Formula & System & Theory & Remark & Work function [eV] \\
\hline
VOCl & sheet, -2% biaxial strain in its plane & vdW-DF-C09 & - & 5.15 \\
S2 V1 & two-dimensional (2D) nanosheet, uniaxial strain of +1.5% parallel to the shortest primitive vector, no Poisson relaxation & LDA & - & 6.26 \\
Hf1 Te2 & two-dimensional (2D) nanosheet & PBE & - & 4.75 \\
Te2 Ti1 & two-dimensional (2D) nanosheet & r²SCAN & - & 4.94 \\
Nb1 S5 Se1 W2 & two-dimensional (2D) nanosheet & PBEsol & doubtful & 5.78 \\
NiTe & sheet, +1.2% biaxial strain in its plane & PBE & - & 4.43 \\
Fe1 S1 & two-dimensional (2D) nanosheet & HSE06 & doubtful: this k-mesh is coarse for a metal & 4.96 \\
SnWO3 & sheet & WC & - & 3.71 \\
VPtS2Se2 & sheet & LDA & - & 5.67 \\
Hf1 Se2 Sn1 Te2 & two-dimensional (2D) nanosheet & HSE06 & doubtful: this k-mesh is coarse for a metal & 5.62 \\
Nb1 Se4 W1 & two-dimensional (2D) nanosheet, constrained to the NbWS4 lattice & WC & - & 5.40 \\
Ca1 Ge1 Se3 & two-dimensional (2D) nanosheet & LDA & doubtful & 6.80 \\
ordered TiS0.5Se1.5 & two-dimensional (2D) nanosheet, uniaxial strain of +1.5% in the sheet plane, transverse to the shortest primitive vector & LDA & - & 5.62 \\
Mo2 Sn1 Te8 W1 & two-dimensional (2D) nanosheet & rev-vdW-DF2 & doubtful & 4.66 \\
Hf1 Se2 Te2 Ti1 & two-dimensional (2D) nanosheet & WC & doubtful & 5.04 \\
ordered W0.5Mo0.5S2 & two-dimensional (2D) nanosheet & WC & doubtful & 5.71 \\
Se4 Sn1 Zr1 & two-dimensional (2D) nanosheet, in-plane strain: -1.5%, biaxial & PBEsol & - & 5.82 \\
S2 Si1 Ta2 & two-dimensional (2D) nanosheet & PBEsol & - & 5.08 \\
Hf1 Nb1 S4 & two-dimensional (2D) nanosheet & PBEsol & - & 5.54 \\
Se2 Ti1 & two-dimensional (2D) nanosheet & PBE & - & 5.48 \\
ZrTe2 & sheet, -1.5% biaxial strain in its plane & PBEsol & - & 4.93 \\
Mo2 S6 Ti1 & two-dimensional (2D) nanosheet & PW91 & - & 5.80 \\
Mo1 O6 Re1 & two-dimensional (2D) nanosheet & PBE & doubtful & 6.02 \\
Mo1 Ta1 Te4 & two-dimensional (2D) nanosheet, in-plane strain: +2%, biaxial & PBEsol & - & 5.08 \\